We ran SevenNet-l3i5 (machine-learned potential) on ordered Sn0.2Ge0.8O (C2/m) (remark: doubtful: it relaxed to a cell whose proportions differ from the given one's by over 8%) and found that its Hill shear modulus is 19.01 GPa, its aggregate Young's modulus Y (VRH) is 48.93 GPa, its Poisson's ratio (Voigt–Reuss–Hill average) is 0.287, its longitudinal sound speed in the polycrystalline material is 3.261 km s⁻¹, its transverse sound velocity vt of the polycrystalline aggregate is 1.783 km s⁻¹ and its elastic-constant Debye temperature TD is 248.1 K.
When Mo3Pd5 (Pmm2) is calculated with EAM (force field), the Hill shear modulus is 25.38 GPa, the aggregate Young's modulus Y (VRH) is 71.69 GPa, the Poisson's ratio (Voigt–Reuss–Hill average) is 0.412, the longitudinal sound speed in the polycrystalline material is 3.989 km s⁻¹, the transverse sound velocity vt of the polycrystalline aggregate is 1.542 km s⁻¹ and the elastic-constant Debye temperature TD is 206.8 K.
We ran PET-OMat-S (machine-learned potential) on CoY3O (P4/mbm) and found that its Hill shear modulus is 42.07 GPa, its aggregate Young's modulus Y (VRH) is 105.9 GPa, its C11 is 135.1 GPa, its C12 is 32.34 GPa, its C13 is 50.94 GPa and its C33 is 119.2 GPa.
We ran PET-MAD-S 1.6 (machine-learned potential) on AlRuZr4C2 (P-6m2) and found that its Hill shear modulus is 86.25 GPa, its aggregate Young's modulus Y (VRH) is 214.5 GPa, its C11 is 280.7 GPa, its C12 is 71.73 GPa, its C13 is 75.13 GPa and its C33 is 249.4 GPa.
When Bi2Sr5OSe (P4/mmm) is calculated with MACE-MPA-0 (machine-learned potential), the Hill shear modulus is 24.59 GPa, the aggregate Young's modulus Y (VRH) is 60.56 GPa, the C11 is 76.49 GPa, the C12 is 19.93 GPa, the C13 is 17.95 GPa and the C33 is 74.02 GPa.
When Cd2Pb3Te5 (R-3m) is calculated with MACE-MPA-0 (machine-learned potential), the Hill shear modulus is 15.65 GPa, the aggregate Young's modulus Y (VRH) is 41.69 GPa, the C11 is 59.73 GPa, the C12 is 33.52 GPa, the C13 is 30.58 GPa and the C33 is 63.39 GPa.
When Na3AsS4 (Pmn2_1) is calculated with PET-MAD-S 1.6 (machine-learned potential), the Hill shear modulus is 5.44 GPa, the aggregate Young's modulus Y (VRH) is 15.23 GPa, the Poisson's ratio (Voigt–Reuss–Hill average) is 0.401, the longitudinal sound speed in the polycrystalline material is 3.957 km s⁻¹, the transverse sound velocity vt of the polycrystalline aggregate is 1.612 km s⁻¹ and the elastic-constant Debye temperature TD is 181.1 K.
When Rh3TiCa2 (R-3m) is calculated with PET-OMat-S (machine-learned potential), the Hill shear modulus is 36.63 GPa, the aggregate Young's modulus Y (VRH) is 97.97 GPa, the C11 is 162.1 GPa, the C12 is 63.40 GPa, the C13 is 68.24 GPa and the C33 is 181.0 GPa.
When Ti4C3 (R-3m) is calculated with SevenNet-l3i5 (machine-learned potential), the Hill shear modulus is 103.4 GPa, the aggregate Young's modulus Y (VRH) is 261.1 GPa, the C11 is 387.6 GPa, the C12 is 99.06 GPa, the C13 is 89.60 GPa and the C33 is 322.8 GPa.
When Al2Cu2AgPt3 (Pmmm) is calculated with EAM (force field) (remark: doubtful: it relaxed to a cell whose proportions differ from the given one's by over 8%), the Hill shear modulus is 58.28 GPa, the aggregate Young's modulus Y (VRH) is 157.6 GPa, the Poisson's ratio (Voigt–Reuss–Hill average) is 0.352, the longitudinal sound speed in the polycrystalline material is 4.484 km s⁻¹, the transverse sound velocity vt of the polycrystalline aggregate is 2.140 km s⁻¹ and the elastic-constant Debye temperature TD is 295.5 K.
We ran PET-OMat-S (machine-learned potential) on BaLa2MgS5 (I4/mcm) and found that its Hill shear modulus is 28.08 GPa, its aggregate Young's modulus Y (VRH) is 72.02 GPa, its C11 is 89.04 GPa, its C12 is 38.51 GPa, its C13 is 34.98 GPa and its C33 is 101.5 GPa.
When Al5Pt3 (Cmmm) is calculated with EAM (force field) (remark: doubtful: it relaxed to a cell whose proportions differ from the given one's by over 8%), the Hill shear modulus is 49.37 GPa, the aggregate Young's modulus Y (VRH) is 134.7 GPa, the Poisson's ratio (Voigt–Reuss–Hill average) is 0.364, the longitudinal sound speed in the polycrystalline material is 4.860 km s⁻¹, the transverse sound velocity vt of the polycrystalline aggregate is 2.245 km s⁻¹ and the elastic-constant Debye temperature TD is 303.6 K.
When Ba4RhAg3 (R-3m) is calculated with PET-MAD-S 1.6 (machine-learned potential), the Hill shear modulus is 10.77 GPa, the aggregate Young's modulus Y (VRH) is 29.17 GPa, the C11 is 42.76 GPa, the C12 is 27.69 GPa, the C13 is 26.43 GPa and the C33 is 53.98 GPa.
We ran r2SCAN on Sn4MgTe5 (I4/m) and found that its Hill shear modulus is 27.07 GPa, its aggregate Young's modulus Y (VRH) is 67.27 GPa, its C11 is 103.2 GPa, its C12 is 22.97 GPa and its C13 is 7.53 GPa.
We ran PET-OMat-S (machine-learned potential) on Ti2CrIr2NiGa2 (P-4m2) and found that its Hill shear modulus is 59.35 GPa, its aggregate Young's modulus Y (VRH) is 161.2 GPa, its C11 is 303.6 GPa, its C12 is 88.70 GPa, its C13 is 173.3 GPa and its C33 is 230.0 GPa.
We ran MACE-MPA-0 (machine-learned potential) on PdRuV6 (Pm-3) and found that its Hill shear modulus is 74.09 GPa, its aggregate Young's modulus Y (VRH) is 196.2 GPa, its C11 is 303.2 GPa, its C12 is 127.5 GPa, its C44 is 66.13 GPa and its Poisson's ratio (Voigt–Reuss–Hill average) is 0.324.
We ran PBEsol on Sr2GeO2S2 (C2/m) (fixed Sr2SnO2S2 cell) and found that its Hill shear modulus is 23.10 GPa, its aggregate Young's modulus Y (VRH) is 59.39 GPa, its Poisson's ratio (Voigt–Reuss–Hill average) is 0.285, its longitudinal sound speed in the polycrystalline material is 4.298 km s⁻¹ and its transverse sound velocity vt of the polycrystalline aggregate is 2.356 km s⁻¹.
When Au2BaGe (P6_3/mmc) is calculated with SevenNet-l3i5 (machine-learned potential), the Hill shear modulus is 13.76 GPa, the aggregate Young's modulus Y (VRH) is 38.13 GPa, the C11 is 83.78 GPa, the C12 is 60.44 GPa, the C13 is 39.06 GPa and the C33 is 67.88 GPa.
When RuFe2B3 (R32) is calculated with PET-OMat-S (machine-learned potential), the Hill shear modulus is 157.1 GPa, the aggregate Young's modulus Y (VRH) is 399.8 GPa, the C11 is 445.0 GPa, the C12 is 186.0 GPa, the C13 is 198.1 GPa and the C33 is 609.4 GPa.
We ran PBEsol on NiPd3Mn4 (I4/mmm) and found that its Hill shear modulus is 54.56 GPa, its aggregate Young's modulus Y (VRH) is 146.7 GPa, its C11 is 226.8 GPa, its C12 is 86.47 GPa, its C13 is 151.4 GPa and its C33 is 188.1 GPa.
When AgPbTeF (P4/nmm) is calculated with SevenNet-l3i5 (machine-learned potential), the Hill shear modulus is 4.46 GPa, the aggregate Young's modulus Y (VRH) is 12.92 GPa, the C11 is 65.58 GPa, the C12 is 26.14 GPa, the C13 is 35.93 GPa and the C33 is 54.18 GPa.
When Ga2Ag3Sr (P6/mmm) is calculated with PET-OMat-S (machine-learned potential), the Hill shear modulus is 22.81 GPa, the aggregate Young's modulus Y (VRH) is 60.51 GPa, the C11 is 86.25 GPa, the C12 is 42.67 GPa, the C13 is 40.85 GPa and the C33 is 103.4 GPa.
We ran GFN1-xTB (tight binding) on ScGaIn4N6 (P3) and found that its Hill shear modulus is 26.61 GPa, its aggregate Young's modulus Y (VRH) is 71.55 GPa, its C11 is 124.5 GPa, its C12 is 66.45 GPa, its C13 is 42.67 GPa and its C33 is 137.8 GPa.
When NiMoTiSi3 (Amm2) is calculated with MACE-MPA-0 (machine-learned potential), the Hill shear modulus is 42.33 GPa, the aggregate Young's modulus Y (VRH) is 112.0 GPa, the Poisson's ratio (Voigt–Reuss–Hill average) is 0.323, the longitudinal sound speed in the polycrystalline material is 5.254 km s⁻¹, the transverse sound velocity vt of the polycrystalline aggregate is 2.684 km s⁻¹ and the elastic-constant Debye temperature TD is 375.9 K.
We ran PBEsol on gamma-UNa2F6 and found that its Hill shear modulus is 22.27 GPa, its aggregate Young's modulus Y (VRH) is 57.66 GPa, its Poisson's ratio (Voigt–Reuss–Hill average) is 0.295, its longitudinal sound speed in the polycrystalline material is 3.812 km s⁻¹, its transverse sound velocity vt of the polycrystalline aggregate is 2.057 km s⁻¹ and its elastic-constant Debye temperature TD is 283.9 K.
When NbTaHf (P3m1) is calculated with MACE-MPA-0 (machine-learned potential), the Hill shear modulus is 29.84 GPa, the aggregate Young's modulus Y (VRH) is 83.59 GPa, the C11 is 176.3 GPa, the C12 is 127.8 GPa, the C13 is 114.7 GPa and the C33 is 197.1 GPa.
When Pd7Al (I4/mmm) is calculated with GFN1-xTB (tight binding), the Hill shear modulus is 23.66 GPa, the aggregate Young's modulus Y (VRH) is 67.10 GPa, the C11 is 148.1 GPa, the C12 is 134.2 GPa, the C13 is 126.2 GPa and the C33 is 154.4 GPa.
When Ni2PdPt2Fe5 (P4/mmm) is calculated with MACE-MPA-0 (machine-learned potential), the Hill shear modulus is 84.13 GPa, the aggregate Young's modulus Y (VRH) is 220.5 GPa, the C11 is 317.5 GPa, the C12 is 83.47 GPa, the C13 is 164.2 GPa and the C33 is 295.3 GPa.
When trigonal Se (P3_221) is calculated with rev-vdW-DF2 (remark: doubtful: it relaxed to a cell whose proportions differ from the given one's by over 8%), the Hill shear modulus is 17.32 GPa, the aggregate Young's modulus Y (VRH) is 42.75 GPa, the C11 is 34.24 GPa, the C12 is 9.81 GPa and the C13 is 26.39 GPa. Measurements on it find a shear modulus of 9 GPa, a Young's modulus of 23.4 GPa (hexagonal, isotropic average from single-crystal elastic constants, ultrasonics), a C11 of 18.6 GPa (trigonal, single crystal, 298 K), a C12 of 7.1 GPa (hexagonal, single crystal, 300 K) and a C13 of 26.2 GPa (hexagonal, single crystal, 300 K).
When ordered Mo0.5W2.5Ta (Pm) is calculated with EAM (force field), the Hill shear modulus is 126.1 GPa, the aggregate Young's modulus Y (VRH) is 327.4 GPa, the Poisson's ratio (Voigt–Reuss–Hill average) is 0.298, the longitudinal sound speed in the polycrystalline material is 4.999 km s⁻¹, the transverse sound velocity vt of the polycrystalline aggregate is 2.682 km s⁻¹ and the elastic-constant Debye temperature TD is 351.7 K.
When In5GaAs3Sb3 (Pmm2) is calculated with SevenNet-l3i5 (machine-learned potential), the Hill shear modulus is 17.37 GPa, the aggregate Young's modulus Y (VRH) is 45.76 GPa, the Poisson's ratio (Voigt–Reuss–Hill average) is 0.317, the calculated Vickers hardness (empirical relation) is 2.623 GPa, the longitudinal sound speed in the polycrystalline material is 3.475 km s⁻¹ and the transverse sound velocity vt of the polycrystalline aggregate is 1.798 km s⁻¹.
When Cd4MgZnSe4Te2 (Pmm2) (at 3 GPa) is calculated with PBEsol, the Hill shear modulus is 14.01 GPa, the aggregate Young's modulus Y (VRH) is 39.07 GPa, the Poisson's ratio (Voigt–Reuss–Hill average) is 0.395, the longitudinal sound speed in the polycrystalline material is 3.780 km s⁻¹ and the transverse sound velocity vt of the polycrystalline aggregate is 1.576 km s⁻¹.